Calculated properties

| compound | case | theory | remark | difference in vacuum energy level, positively poled face minus negatively poled face [eV] |
|---|---|---|---|---|
| free-standing (011) slab of polar orthorhombic (Pca21) Hf0.5Zr0.5O2 with 8 cation layers | polar axis c, Hf and Zr in alternate planes, with 1 HCl taken up on each face per 37 Å² cell | LDA on r²SCAN+rVV10 geometries | not checked against measurements; it may have no barrier to the lower form; sensitive to the arrangement of H; only metastable | -1.82 |
| a free-standing (101) film of 7 cation layers cut from polar orthorhombic (Pca21) ZrO2 | polar axis c, bare | r²SCAN on r²SCAN+rVV10 geometries | not checked against measurements; it may have no barrier to the lower form; only metastable | -1.80 |
| free-standing (001) slab of polar orthorhombic (Pca21) HfO2 with 6 cation layers | polar axis c, with 4 H2O taken up on each face per 26 Å² cell, faces named by its polarization as cut | PBEsol on r²SCAN+rVV10 geometries | not checked against measurements; the film left that phase as it relaxed, and what it became depends on the search; some molecules are loosely bound and turn easily; sensitive to the arrangement of H | -1.55 |
| isolated ZnO(0001) slab of 10 cation planes built from the P6_3mc wurtzite phase | 2×2 cell, with 2 × (F⁻ added on the positive face and H⁺ added on the negative face) per 36 Å² cell | r²SCAN+rVV10 | not checked against measurements; sensitive to the arrangement of H | 2.48 |